We ran PBEsol on the polar Pca2₁ phase of HfO<sub>2</sub> with 6.25 cat.% Mn and compensating vacancies on 3.12% of O sites (stress-free, one quasi-random Hf30Mn2O62 cell, single domain, axis 1 the long one and 3 along the polarization as counted from fluorite) (remark: not checked against measurements) and found that its C<sub>11</sub> is 351 GPa, its C<sub>22</sub> is 361 GPa, its C<sub>33</sub> is 368 GPa, its C<sub>23</sub> is 124 GPa, its C<sub>13</sub> is 111 GPa and its C<sub>12</sub> is 137 GPa.

When an H atom (neighbours Zn at 1.70 Å (which has 3 O), In at 1.92 Å (5 O); nearest O at 2.62 and 2.91 Å) at an O vacancy holding two H (charge 0; as two H on metals; the missing O was bonded to 2 In and 1 Zn; nearest metals In at 2.0 Å, Zn at 2.1 Å, In at 2.1 Å, Zn at 3.6 Å and Zn at 3.6 Å) in reduced-density amorphous InGaZnO<sub>4</sub> (ρ = 5.53 g cm⁻³) is calculated with r²SCAN (remark: such values missed their lab check, which had only other elements; a learned potential made the glass), the ²H C_Q is 0.068 MHz and the EFG asymmetry parameter η is 0.05.

When the band of the bend of OH bonded to Si (one mode per cell) at the reacting site after the step O-H* + HfCl4 → O-HfCl3* + HCl on silicon (100)-(2×1) surface with one OH group and one hydrogen atom per dimer and the groups lined up on one side of the row (1.2 nm² cell) is calculated with PBEsol (remark: not checked against measurements; the product may have lower forms; rough, from few k-points), the total in-plane IR intensity per cell (both components added) is 130 km/mol.

We ran RPBE on a 3-atom copper cluster adsorbed on θ-TaN(0001) whose next N sites are all filled by NH (lowest form found, unreacted with the surface) (remark: the same calculation in r2SCAN+rVV10 missed its lab check; an idealized termination) and found that its average adatom–adatom binding energy per atom of the cluster, isolated-adatom reference (positive = attractive) is 0.70 eV, its single-atom removal energy, referenced to an isolated adatom on the surface is 1.29 eV, its per-atom energy with the bulk metal as zero is 1.51 eV and its binding energy per atom relative to free atoms (positive = bound) is 1.52 eV.

When the WSe<sub>2</sub>/H-MoSTe heterobilayer (AbA CbC stacking, Janus layer S–Mo–Te, all listed bottom to top) (sites lettered from the bottom, anions in capitals, strained to a common lattice) is calculated with LDA (remark: not checked against measurements), the VBM relative to the vacuum level above is -3.846 eV and the conduction band edge with respect to the vacuum level above the slab is -3.551 eV.

We ran r²SCAN+rVV10 on the Wulff shape of polar orthorhombic (Pca21) ZrO2 (polar axis c, with water at a chemical potential of -1.0 eV from a free molecule's energy at 0 K, built from the faces (001), (010), (011), (100), (101), (110), (111)) (remark: not checked against measurements) and found that its area share of the (111) faces is 33 %, its area share of the (100) faces is 7 %, its area share of the (010) faces is 8 %, its area share of the (001) faces is 16 %, its area share of the (110) faces is 27 % and its area share of the (011) faces is 4 %.

When delta-HfN is calculated with r²SCAN (remark: not checked against measurements), the A<sub>FS</sub> (sum of spin-up and spin-down) is 46.4 Å⁻², the average Fermi velocity is 11.7 ×10⁵ m/s and the density of states at the Fermi level is 0.297 states/(eV atom).

When C on Si's site next to Hf on Si's site in alpha-quartz SiO2 (P3221) (charge 0, C1 symmetry, local vibrational mode: the highest of 5, in a phonon gap) is calculated with r²SCAN (remark: the structure may be metastable in r2SCAN), the vibration angle of the defect's C atom with respect to the c-axis is 39 °.

When the gas-phase dissociation In(allyl)Me⁺ → In(allyl) + CH3⁺ is calculated with ωB97M-V//ωB97X-D3(BJ) (remark: not checked against measurements; a structure keeps a stray imaginary mode), the dissociation energy at 0 K is 4.71 eV.

When a P dopant on a Si site (P<sub>Si</sub>) in sinoite (Si<sub>2</sub>ON<sub>2</sub>) is calculated with HSE06, the shortest P–O bond length, q = -1 is 1.60 angstrom and the distance of the P atom from the lattice site, charge -1 is 1.20 angstrom.

When a surface Mo atom (bonded to H and 10 Mo, and to C of the adsorbate; level with the adsorbate-free surface's top heavy atom) beside the adsorbed product of the step ZnEt* → Zn* + Et* (earlier: ZnEt2 dissociates at its bond to Et) on uncovered (110) face of molybdenum (coverage 0.89 per nm²) is calculated with r²SCAN on r²SCAN+rVV10 geometries (remark: the product may have lower forms), the Bader atomic charge q(Mo) in the electronic ground state is 0.12 e and the Bader charge of Mo with the core hole (hole charge included) is -0.32 e.

We ran HSE06-D3(BJ)//r²SCAN+rVV10 on Hf(NO3)4 adsorbed on AlN(0001) with three NH<sub>2</sub> and one NH<sub>3</sub> per four surface Al atoms (1.00 nm² cell) (remark: not checked against measurements; the adsorbed molecule has a nearly broken bond; the polar slab has an unscreened field) and found that its adsorption energy of the intact molecule, negative when bound is -0.87 eV.

We ran ωB97M-V//ωB97X-D3(BJ) on the gas-phase ion-pair formation e⁻ + GeCl2(OiPr) → GeCl(OiPr)⁺ + Cl⁻ + e⁻ (remark: not checked against measurements) and found that its thermochemical reaction threshold ΔE(0 K) is 7.63 eV.

We ran rev-vdW-DF2 on the reaction AlH(N(CH3)2)* → AlH* + N(CH3)2* on Al-terminated θ-CuAl2(001) (remark: this method missed its lab check; the surface itself rearranges) and found that its activation barrier relative to the adsorbed reactant is 1.00 eV.

When a Mo dopant on an In site (Mo<sub>In</sub>) in bixbyite In<sub>2</sub>O<sub>3</sub> (No. 206) (in its lowest form at each charge) is calculated with HSE06 (remark: the supercell may bias an open shell's anisotropy; not checked against measurements), the lower bound over defect orientations of the formation energy change per unit tensile biaxial strain in the (001) plane, charge +1, Fermi level at VBM is 45 meV/%, the maximum dE_f/dε over defect orientations for biaxial tensile strain in the (001) plane, q = +1, E<sub>F</sub> at the VBM is 48 meV/%, the dE_f/dε for uniaxial stress ∥ [110] (ε > 0 in tension, q = +1, E<sub>F</sub> = E<sub>VBM</sub>, min. over orientations) is 5 meV/% and the maximum strain derivative of the defect formation energy over orientations, uniaxial tension along [110], charge state +1, Fermi level at the VBM is 24 meV/%.

We ran a collision-limit estimate on ωB97M-V//PBE0-D3(BJ) on the gas-phase reaction SbCl2(OMe) → SbCl2 + OMe (remark: not checked against measurements) and found that its log10(k∞,max/s⁻¹) at 200 °C is -14.2, its log10(k∞,max/s⁻¹) at 300 °C is -8.4 and its log10(k∞,max/s⁻¹) at 400 °C is -4.4.